| Formula | Symmetry | Functional | Result |
|---|---|---|---|
| tetragonal CaCu₂O₄ | I4₁/a | DFT (r2SCAN) | electron density of states mass 3.0 m_e; effective density of conduction states at 300 K 1.3e+20 per cm³; distance to the next conduction band 0.62 eV; hole mass 6.8 m_e; hole density of states mass 17 m_e; effective density of valence states at 300 K 1.8e+21 per cm³ |
| CsPuSnF6 | P1 | r2SCAN shifted to the HSE06 gap | onset of direct absorption at 1 per μm 3.99 eV; calculated onset above band gap 0.25 eV; onset of direct absorption at 10 per μm 7.08 eV; direct absorption at 589 nm 0.00 per μm; efficiency of an ideal solar cell 0.5 μm thick by direct absorption 0.1 % |
| tetragonal BaPdAl | P4/nmm | r2SCAN+rVV10 | mean Bader charge (Ba) 1.01 e; mean Bader charge (Pd) -2.50 e; mean Bader charge (Al) 1.50 e |
| trigonal Mg₃Ni₉GeC₂ | P3̄m1 | DFT (r2SCAN) | plasma frequency 2.74 eV; rms Fermi velocity 3.80 ×10⁵ m/s; resistivity times mean free path 26.8 ×10⁻¹⁶ Ω m²; lowest plasma frequency 2.60 eV; highest plasma frequency 2.80 eV; resistivity times mean free path along best axis 25.1 ×10⁻¹⁶ Ω m² |
| monoclinic YTa₃N₆ | P2₁/m | DFT (r2SCAN) | r2SCAN gap without the coupling 0.84 eV |
| CePdGa5 | P4/mmm | DFT (r2SCAN) | plasma frequency 3.90 eV; rms Fermi velocity 4.81 ×10⁵ m/s; resistivity times mean free path 17.2 ×10⁻¹⁶ Ω m²; lowest plasma frequency 2.28 eV; highest plasma frequency 4.50 eV; resistivity times mean free path along best axis 13.4 ×10⁻¹⁶ Ω m² |
| hexagonal Zr₂ZnN | P6₃/mmc | DFT (r2SCAN) | calculated band gap 0.0 eV |
| rhombohedral Na₄MnSc₃Te₈ | R3̄m | r2SCAN+rVV10 | formation energy -1.2 eV per atom |
| monoclinic CuAl₅Se₈ | C2 | DFT (r2SCAN) | mean Bader basin volume (Cu) 15.3 Å³; mean Bader basin volume (Al) 6.4 Å³; mean Bader basin volume (Se) 35.9 Å³ |
| monoclinic Rh₄Si₅ | P2₁/m | DFT (r2SCAN) | bulk modulus 197 GPa |
| orthorhombic Sc₃Ag₂Ga₃ | Cmcm | DFT (r2SCAN) | interband ε2 (3 eV) 10; interband ε2 (5 eV) 9.8 |
| orthorhombic Y₂FePuO₈ | Cmmm | r2SCAN+U shifted to the HSE06 gap | calculated onset above band gap 0.00 eV; onset of direct absorption at 10 per μm 2.75 eV; direct absorption at 589 nm 0.00 per μm; efficiency of an ideal solar cell 0.5 μm thick by direct absorption 8.4 % |